Relaxed structures from a DFT study of C on O's site next to Ti on Zr's site in ZrO2 (P21/c); on the O site with 4 Zr at a mean 2.21 Å

They can include metastable forms, forms that only their symmetry keeps from distorting, and reference structures, such as a clean host or a free molecule. Many lattices were held, and may come from another functional. Learned potentials proposed many of the starting structures, and made any amorphous part.

A supercell with the defect (1 C, 95 O, 1 Ti and 47 Zr atoms, charge -1, net moment 1 μB), relaxed in HSE06:
144
Lattice="-4.2917 -10.4497 -5.2508 4.2917 -10.4497 5.2508 -11.1685 5.2249 5.2802" pbc="T T T"
Zr -3.382 -10.221 -3.718
O -4.953 -9.107 -2.744
O -4.501 -11.792 -2.495
O -4.492 -6.57 -2.499
O -2.613 -14.77 -1.838
O -7.774 -9.581 -1.824
O -2.606 -9.53 -1.841
O -2.619 -4.331 -1.826
Zr -6.07 -10.667 -1.514
Zr -6.059 -5.45 -1.521
Zr -3.807 -13.277 -1.098
Zr -3.818 -8.063 -1.091
Zr -8.979 -8.021 -1.094
O -2.105 -17.39 -0.793
O -7.255 -12.175 -0.781
O -2.106 -12.149 -0.774
O -7.194 -6.987 -0.821
O -12.419 -6.924 -0.765
O -2.108 -6.935 -0.782
O -0.23 -19.626 -0.125
O -5.374 -14.405 -0.123
O -0.229 -14.404 -0.123
O -10.529 -9.18 -0.109
O -5.373 -9.185 -0.111
O -0.219 -9.172 -0.141
O -5.388 -3.955 -0.112
O -0.238 -3.951 -0.132
O -10.562 -3.893 -0.138
O -4.927 -11.721 0.14
O -4.916 -6.487 0.141
C -9.924 -6.348 0.257
O -3.045 -13.959 0.79
O -8.201 -8.722 0.812
O -3.04 -8.742 0.798
O -13.355 -3.512 0.814
O -8.245 -3.542 0.827
O -3.052 -3.511 0.799
Zr -1.338 -18.063 1.101
Zr -6.492 -12.839 1.113
Zr -1.339 -12.835 1.109
Zr -11.617 -7.56 1.142
Zr -6.521 -7.583 1.114
Zr -1.331 -7.611 1.098
Zr -11.621 -2.417 1.12
Zr -6.509 -2.398 1.123
Zr -1.337 -2.391 1.102
Zr -4.243 -15.451 1.526
Zr 0.918 -15.457 1.527
Zr -9.4 -10.215 1.538
Zr -4.253 -10.221 1.536
Zr 0.91 -10.224 1.526
Zr -4.249 -5.004 1.537
Zr 0.919 -4.992 1.513
Ti -9.347 -4.933 1.538
Zr -4.245 0.22 1.542
O -2.53 -16.566 1.828
O -7.687 -11.345 1.846
O -7.706 -6.069 1.842
O -2.535 -6.124 1.842
O -2.535 -0.902 1.834
O -2.547 -11.356 1.858
O -12.874 -6.134 1.888
O -7.696 -0.907 1.857
O -5.801 -14.333 2.502
O -0.65 -14.33 2.507
O -10.958 -9.124 2.526
O -5.814 -9.097 2.513
O -0.658 -9.109 2.499
O -10.911 -3.918 2.482
O -5.811 -3.877 2.516
O -0.654 -3.882 2.5
O -5.817 1.344 2.507
O -5.364 -17.016 2.736
O -10.51 -11.799 2.771
O -5.362 -11.796 2.767
O -0.213 -11.791 2.768
O -10.529 -6.6 2.833
O -5.37 -6.562 2.761
O -0.204 -6.572 2.751
O -10.512 -1.358 2.77
O -5.364 -1.345 2.766
O -8.639 -14.772 3.434
O -3.465 -14.772 3.412
O -8.629 -9.553 3.435
O -3.485 -9.55 3.431
O 1.673 -9.553 3.421
O -3.479 -4.329 3.427
O -8.628 0.899 3.431
O -8.64 -4.342 3.451
Zr -12.071 -10.668 3.748
Zr -6.926 -10.674 3.745
Zr -1.782 -10.68 3.744
Zr -12.051 -5.449 3.74
Zr -6.955 -5.443 3.732
Zr -1.766 -5.448 3.728
Zr -6.918 -15.894 3.765
Zr -12.076 -0.229 3.751
Zr -6.917 -0.214 3.75
Zr -9.826 -13.284 4.175
Zr -4.689 -13.309 4.163
Zr 0.473 -13.287 4.159
Zr -9.834 -8.063 4.173
Zr -4.689 -8.052 4.161
Zr 0.476 -8.061 4.152
Zr -9.815 -2.853 4.152
Zr -4.679 -2.839 4.167
Zr -9.818 2.387 4.184
O -8.124 -12.159 4.481
O -2.98 -12.174 4.493
O 2.181 -12.164 4.46
O -8.115 -6.954 4.485
O -2.972 -6.937 4.468
O -8.114 -1.716 4.479
O -6.245 -9.177 5.144
O -1.088 -9.184 5.13
O -6.242 -3.954 5.145
O -10.943 -11.717 5.402
O -5.787 -11.708 5.394
O -0.649 -11.727 5.396
O -10.944 -6.491 5.429
O -5.788 -6.498 5.398
O -0.636 -6.495 5.374
O -10.941 -1.262 5.4
O -5.785 -1.269 5.395
O -10.948 3.96 5.405
O 1.239 -8.731 6.05
O -9.062 -8.737 6.08
O -3.913 -8.741 6.051
O -9.064 -3.51 6.07
O -3.909 -3.515 6.057
O -9.07 1.71 6.051
Zr -7.353 -7.616 6.377
Zr -2.207 -7.612 6.361
Zr -7.353 -2.391 6.373
Zr -5.109 -10.228 6.791
Zr -5.107 -5.007 6.796
O -8.548 -11.355 7.114
O -8.552 -6.122 7.114
O -3.407 -6.132 7.105
O -8.55 -0.9 7.11
O -6.669 -9.113 7.774
O -6.678 -3.886 7.775
O -6.224 -6.569 8.027
Zr -7.783 -5.449 9.007
